DFT results

- K3VO4 (No. 198): HSE theoretical band gap E_g 5.75 eV
- Si2Se3 (No. 5): r²SCAN cell volume per atom 27.8 Å³/atom
- Cs4CuTa3F22 (P-1): r2SCAN+rVV10 formation enthalpy -3.27 eV atom⁻¹
- Bi2Hg3TaF12 (No. 2): r2SCAN+rVV10 reflectance contrast between polarisations at 633 nm 80 points
- BeCo2O4 (No. 62): DD-r2SCANH energy by which the lowest direct gap exceeds the band gap with the DD-r2SCANH functional 0.09 eV
- KBiTi2O6 (No. 107): r²SCAN cell volume per atom 13.0 Å³/atom
- OsSi7 (No. 148): r²SCAN bulk elastic modulus 141 GPa
- CrVO4 (No. 30): r2SCAN+U net magnetization 0.50 Bohr magnetons per atom